Computed values

Task: estimate the HSE06 result for the Hᵢ–La_Hf center in ferroelectric orthorhombic hafnium oxide (charge -1, spin 1/2, about C1 symmetry, nucleus: O with 1 H at 1.61 Å, 2 Hf at 2.03 to 2.09 Å and 1 La at 2.26 Å, 1.61 Å from the atom with the most spin) (remark: this charge is never the stable one; the electron may be partly the host's own).
Answer: ¹⁷O Fermi contact term -97.1 MHz, A_dip(¹⁷O) (A∥ = A_iso + 2A_dip) -42.1 MHz, electric quadrupole interaction constant eQV_zz/h of O-17 -3.85 MHz, asymmetry of the EFG tensor 0.69, spin density integrated over the atom's Voronoi cell 0.253 electrons and s-orbital spin population in the atom's PAW sphere 0.013 electrons

Task: estimate the HSE06 result for the Hᵢ–Hf_Al center in alpha-alumina (charge -1, spin 1/2, about C1 symmetry, nucleus: O with 3 Al at 1.81 to 1.91 Å and 1 Hf at 2.09 Å, 2.09 Å from the atom with the most spin).
Answer: ¹⁷O Fermi contact term 1.87 MHz, A_dip(¹⁷O) (A∥ = A_iso + 2A_dip) -5.39 MHz, spin density integrated over the atom's Voronoi cell 0.060 electrons and p-orbital spin population in the atom's PAW sphere 0.012 electrons

Task: estimate the PBEsol on HSE06 geometries result for the W_Hf–Sr_Hf center in ordered Hf₀.₅Zr₀.₅O₂ [#7] (polar orthorhombic phase, Hf and Zr in alternate (001) planes, charge -2, spin 1, about C1 symmetry, nucleus: O with 1 Zr at 1.97 Å, 1 W at 2.00 Å and 1 Sr at 2.26 Å, 2.0 Å from the atom with the most spin).
Answer: ¹⁷O Fermi contact term 0.44 MHz, A_dip(¹⁷O) (A∥ = A_iso + 2A_dip) -2.73 MHz, electric quadrupole interaction constant eQV_zz/h of O-17 -2.52 MHz and spin density integrated over the atom's Voronoi cell 0.091 electrons

Q: What does r²SCAN on HSE06 geometries give for the Ca_Zr–C_O center in monoclinic zirconia (charge -1, spin 1/2, on the O site with 3 Zr at a mean 2.09 Å, about C1 symmetry, nucleus: O with 3 Zr at 2.06 to 2.10 Å, 2.77 Å from the atom with the most spin) (remark: in a test radical the isotropic part was over 25% off the all-electron value)?
A: The ¹⁷O Fermi contact term is -14.2 MHz and the A_dip(¹⁷O) (A∥ = A_iso + 2A_dip) is -4.66 MHz.